r2SCAN+rVV10 run on chekhovichite (Bi2Te3O8(TeO3)) finished: B_0 = 50 GPa
r2SCAN, with a whole hole run on CuNbO3F (P-1) finished: cross-section σ at the first oxygen K-edge NEXAFS peak with a full 1s hole = 0.747 Mb, photon energy of the first O K-edge NEXAFS peak (FCH) = 531.09 eV, first inflection point of the O K-edge with a full core hole = 529.4 eV, position of the oxygen K-edge absorption maximum in the full core-hole (FCH) approximation = 534.8 eV
Meep, on r2SCAN run on B20 PtAl (P213) finished: extinction ratio of the wire grid at 365 nm = 32.0 dB, transmittance of the wire-grid polariser at a wavelength of 365 nm = 65 %
r2SCAN run on Zr4InSn7 (I-4m2) finished: V/N = 23 Å^3/atom
r2SCAN's bands fitted to HSE06's (with spin-orbit coupling) run on Ag2InGaS4 (I-4) finished: HSE06 band gap of the underlying bands, including spin–orbit coupling = 1.85 eV
r2SCAN with the coupling to phonons run on Li5CuAl2 (Pbam) finished: r2SCAN electronic specific heat coefficient γ, including any spin-orbit correction = 9.40 mJ/(mol K²)
HSE06 run on Ca2BiH2 (I4/mmm) finished: calculated bandgap = 0.0 eV
r2SCAN+rVV10 run on SnSb3(02-21) surface (R-3m) finished: surface energy σ = 0.5 J m⁻²